Computed values

When CoSi₂Ti₂ (P4/mbm, #127) is calculated with r2SCAN, the log moment slope with log volume is 11.0 and the hydrostatic bulk modulus is 177 GPa.
When BiO₁₀TaW₂ (Amm2, #38) is calculated with HSE06, the theoretical least direct gap is 2.39 eV, the theoretical band gap with spin-orbit coupling is 1.81 eV and the theoretical least direct gap with spin-orbit coupling is 2.32 eV.
When MnS₄Y₂ (Cmc2₁, #36) is calculated with r2SCAN, the volume is 21.6 Å³/atom.
When Ba₂S₄Ti (P2₁/m, #11) is calculated with r2SCAN+rVV10, the mean electron effective mass is 1.90 m_e.
When CaPRh (I4₁md, #109) is calculated with r2SCAN, the volume is 19.0 Å³/atom.
When MnNpI6 (P-31m) is calculated with r2SCAN+U+rVV10, the nearest neighbours (Mn–I) is 2.92 Å and the nearest neighbours (Np–I) is 2.99 Å.
When CaAuIn (P-62m) is calculated with r2SCAN, the width of hyperbolic range is 0.00 eV and the mean interband ε2 from 800 to 2500 nm is 35.
We ran r2SCAN on MnO₆PdPt (P3̄1c, #163) and found that its electron mass (in the ab plane) is 1.5 m_e and its electron mass (along c) is 0.64 m_e.
We ran r2SCAN on MoNbW₁₄ (Cmmm, #65) and found that its interband ε2 (3 eV) is 20 and its interband ε2 (5 eV) is 21.
When Al₄BaO₇ (Pmn2₁, #31) is calculated with r2SCAN, the field gradient Vzz (Ba) is 6.21 ×10²¹ V/m², the field gradient's asymmetry (Ba) is 0.55, the quadrupole coupling size (Ba) is 35.4 MHz and the highest NQR line (Ba) is 18.6 MHz.
We ran r2SCAN on Pt₂RhZn₃ (P4/mmm, #123) and found that its unscreened plasma energy of free electrons is 5.28 eV, its least unscreened plasma energy over polarisations is 4.93 eV, its lowest plasmon is 19.53 eV, its plasmonic quality −ε1/ε2 at 633 nm is 0.24, its sunlight absorbed by an opaque piece is 38 % and its daylight through a 10 nm film is 24 %.
When Ga₃Nb₇ (C2/m, #12) is calculated with r2SCAN, the resistivity times mean free path along worst axis is 22.9 ×10⁻¹⁶ Ω m².
We ran r2SCAN on Au₂BiPd₅ (I4/mmm, #139) and found that its absorption of a small sphere in water (400 to 700 nm) is 18 μm²/μm³ and its absorption of a small sphere in water (700 to 1350 nm) is 3.7 μm²/μm³.
When Hf₃Zr₄ (P6₃/m, #176) is calculated with r2SCAN, the electrons outside the atoms per formula unit is 0.03.
When LaO₄TiTl (P4/nmm, #129) is calculated with r2SCAN+rVV10, the field gradient Vzz (Tl) is 11.6 ×10²¹ V/m², the field gradient's asymmetry (Tl) is 0.00, the field gradient Vzz (La) is -14.3 ×10²¹ V/m², the field gradient's asymmetry (La) is 0.00, the quadrupole coupling size (La) is 71.1 MHz and the highest NQR line (La) is 15.2 MHz.
When Ir₂Sn₃ (P6₃/mmc, #194) is calculated with r2SCAN, the reflectance (450 nm) is 47 %, the reflectance (550 nm) is 46 %, the reflectance (633 nm) is 48 % and the reflectance (650 nm) is 49 %.